{"formula": "Cr4ScTa", "sg": "F-43m, #216", "case": "Zr on the Sc site, 1/4 substitution", "xc": "r2SCAN meta-GGA", "density of states within about 0.4 eV of the Fermi energy [states/eV per atom]": 0.577}
{"formula": "Br2Cl4Rb2V", "sg": "I4/mmm, #139", "xc": "DFT (PBEsol)", "density of states within about 0.4 eV of the Fermi energy [states/eV per atom]": 0.441, "spin polarization near the Fermi level [%]": 99.11, "largest local spin magnetic moment μ_spin [μ_B]": 0.979}
{"formula": "Ag2HgSiSe3Te", "sg": "Cm", "xc": "DFT (PBEsol)", "density of states within about 0.4 eV of the Fermi energy [states/eV per atom]": 0.151}
{"formula": "ordered Hf0.5Ti3.5CN", "sg": "Pmm2, #25", "xc": "DFT (PBEsol)", "density of states within about 0.4 eV of the Fermi energy [states/eV per atom]": 0.581}